DFT results

Crystal & Space group & Functional & Remark & Bulk modulus B [GPa] \\
\hline
Cd$_{2}$Ti & P4/nmm, no. 129 & PBEsol & - & 83 \\
ordered La$_{2}$Se$_{2.75}$S$_{0.25}$ & Pm, no. 6 & MACE-MPA-0+D3(BJ) (machine-learned potential) & - & 66 \\
Sr2LaNi & P4mm & PBEsol & - & 26 \\
AlMgPt$_{6}$ & Fm$\bar{3}$m, no. 225 & EAM (force field) & - & 238 \\
SrCa3Se4 & Pm-3m & PET-OMAD-S (machine-learned potential) & - & 50 \\
Al$_{8}$NP$_{7}$ & P$\bar{4}$m2, no. 115 & PBEsol & - & 94 \\
ordered Ta$_{0.5}$Nb$_{0.5}$Mo & P4/mmm, no. 123 & PBEsol & - & 240 \\
TaTiHfN$_{3}$ & I4mm, no. 107 & MACE-MPA-0 (machine-learned potential) & - & 291 \\
dimanganese nitride & Pnnm, no. 58 & PBEsol & - & 237 \\
Cu$_{3}$CrTe$_{2}$Se$_{2}$ & Cmm2, no. 35 & PBEsol & - & 36 \\
Sn3Pt2S8Se2 & P3m1 & rVV10 & - & 42 \\
La$_{2}$Zn$_{2}$GeSn & P$\bar{6}$m2, no. 187 & PBEsol & - & 73 \\
ordered PdGe$_{0.5}$Si$_{0.5}$ & P4mm, no. 99 & PET-MAD-S 1.6 (machine-learned potential) & - & 127 \\
NiFe$_{3}$Zr$_{8}$ & P422, no. 89 & EAM (force field) & doubtful: it relaxed to a cell whose proportions differ from the given one's by over 8% & 127 \\
La$_{2}$Ba$_{2}$O$_{2}$SeS$_{2}$ & C2/m, no. 12 & HSE06 & - & 38 \\
Sc$_{4}$NiMg$_{3}$ & Im$\bar{3}$m, no. 229 & BEEF-vdW & - & 57 \\